Bi at the Cu(111)/N-terminated wurtzite AlN(000-1) coincidence interface, solute at its lowest-energy site, one per 0.72 nm², with AlN strained -2.2% and -2.2% to fit a 13:9 surface-cell match at 13.9° rotation / DFT-r2SCAN (remark: an idealized interface, with no sites tried inside the AlN) / smallest Bi-N spacing around the Bi solute: 2.39 angstrom / smallest Bi-Cu spacing around the Bi solute: 2.85 angstrom / Bader charge of solute Bi: 0.57 e / Voronoi volume of the Bi solute: 19.0 Å^3